Simulation summary

A15 Nb3Pt [Pm-3n], Lu_{Pt} defect, 1/8 substitution by DFT-r2SCAN => substitutional energy 2.9 eV
In2ZrSe3 [P21/m], Sb substituting for Se (3-fold site), 1 in 12 by vdW-DF-cx (remark: doubtful: it includes the strain energy of another functional's geometry) => substitutional energy 1.7 eV
Ca2Ni3As4 [P4mm], Pb_{As} defect (5-fold site), 1/16 substitution by r2SCAN+SOC (remark: doubtful: it includes the strain energy of another functional's geometry) => substitutional energy 1.4 eV
In3S4 [I4_1/amd], Bi_{In} defect (4-fold site), 1/12 substitution by DFT-r2SCAN => substitutional energy 1.1 eV
TiSn2S2Se4 [P-3m1], Sc_{Ti} defect, 1/4 substitution by HSE06+D3(BJ) (remark: doubtful: it includes the strain energy of another functional's geometry) => substitutional energy -0.7 eV
Mg2Sc3Pt3 [P63/mcm], Ir substituting for Pt, 1 in 12 by DFT-r2SCAN => substitutional energy 0.7 eV
Rb2NaMnO4 [P2_1/m], N_{O} defect (site 1 of 3), 1/16 substitution by r2SCAN+rVV10 => substitutional energy 3.7 eV
MgNbIrNi [F-43m], Ru_{Ir} defect, 1/8 substitution by DFT-PBEsol => substitutional energy 0.7 eV